Compound  Symmetry  Functional  Result
NbIrS4  Pmn2_1  HSE06  calculated minimum vertical gap between the valence and conduction bands 0.92 eV; calculated band-gap energy (incl. SOC) 0.85 eV; calculated spin-orbit-corrected direct band-gap energy 0.90 eV
Mg2Co3Zn  R-3m  r²SCAN  Co 3d orbital occupancy per atom 7.9; band center ε_3d − E_F of occupied Co states -2.21 eV; Zn 3d orbital occupancy per atom 10; band center ε_3d − E_F of occupied Zn states -7.41 eV
LiH2C5O4  P-1  HSE06  calculated minimum vertical gap between the valence and conduction bands 4.31 eV; calculated band-gap energy (incl. SOC) 4.24 eV
K2BaSrBr6  P2_1/c  r²SCAN+rVV10  nearest-neighbour Sr–Br distance 3.00 Å; nearest-neighbour Ba–Br distance 3.17 Å; nearest-neighbour K–Br distance 3.27 Å
CsTlPu2Cl8  P2/m  r²SCAN+U  calculated minimum vertical gap between the valence and conduction bands 2.03 eV; calculated band-gap energy (incl. SOC) 1.82 eV
Pd2AgSb  Fm-3m  r²SCAN  interband imaginary permittivity ε″ at 3 eV 12; interband imaginary permittivity ε″ at 5 eV 6.0
In(SeO4)F  C2/m  r²SCAN  m_e* (DOS) 0.48 m_e; N_C (300 K) 8.2e+18 cm⁻³; spacing of the two lowest CBs 1.57 eV; effective mass of a hole (m*_h) 4.9 m_e; hole density-of-states effective mass 9.3 m_e; valence band effective density of states N_v at room temperature 7.1e+20 cm⁻³
YRh2Ga3  P6/mmm  r²SCAN  calculated band gap E_g 0.00 eV
Y6Ge2As3Te  C2/m  r²SCAN+rVV10  ω_p 2.53 eV; √⟨v_F²⟩ 4.57 ×10⁵ m/s; product of resistivity and mean free path 38.2 ×10⁻¹⁶ Ω m²; minimum plasma frequency 2.05 eV; highest plasma frequency ω_p in any direction 3.20 eV; electrical resistivity times electron mean free path (ρ·λ) for transport along the best axis 23.5 ×10⁻¹⁶ Ω m²
Hf2GeSi  P2_1/m  r²SCAN  average interband ε₂ between 800 and 2500 nm 42
K3LaP2S8  P2_1/c  r²SCAN+rVV10  VB1–VB2 splitting 0.00 eV
Nb3Ga2C  P4_132  r²SCAN  Nb 4d orbital occupancy per atom 4.1; band center ε_4d − E_F of occupied Nb states -2.90 eV; Ga 4s orbital occupancy per atom 0.9; band center ε_4s − E_F of occupied Ga states -7.83 eV; Ga 4p orbital occupancy per atom 2.3; band center ε_4p − E_F of occupied Ga states -3.81 eV
cubic KCdF3  Pm-3m  r²SCAN  calculated minimum vertical gap between the valence and conduction bands 5.69 eV
Ba3InGa2O8  C2/m  r²SCAN  Ba 5p orbital occupancy per atom 5.9; occupied Ba 5p band center relative to the valence band maximum -10.47 eV; In 5s orbital occupancy per atom 0.5; occupied In 5s band center relative to the valence band maximum -5.07 eV; In 5p orbital occupancy per atom 0.8; occupied In 5p band center relative to the valence band maximum -3.00 eV
Ca4Ni3CoSi8O24  P2  r²SCAN+U  Bader volume averaged over Ca sites 11.6 Å³; Bader volume averaged over Ni sites 8.7 Å³; Bader volume averaged over Co sites 8.9 Å³; Bader volume averaged over Si sites 2.8 Å³; Bader volume averaged over O sites 14.0 Å³
BaCa2GeBr8  P2/m  r²SCAN+rVV10  convex hull distance ΔE_hull 66 meV/atom; cohesive energy 3.74 eV atom⁻¹; mass per unit volume 3.81 g/cc